First-principles data

crystal, space group, case, method, WF [eV]
CoAl7(010) surface, #12, 7.1 Å film, PW91, 3.9